DFT results

Task: estimate the HSE06 (PySCF) result for the insertion of Si(SH)(SiH3) into H3Si-SnH3.
Answer: ΔE‡ for insertion 14.13 kJ mol⁻¹, reaction energy ΔE -172.14 kJ mol⁻¹ and S–T gap of the attacking species 95.69 kJ mol⁻¹

Task: estimate the HSE06 result for the S jump along Si(0)–Si(II)–Ge (O replaced by Ge) in model B of the interface between Si(001) and SiO2 (case 45, Si–Si distance 2.33 Å, Si–O–Si angle 149°).
Answer: formation energy (reference: atom in c-Si) -1.29 eV, reaction energy ΔE for the diffusion step -0.704 eV and Em 1.67 eV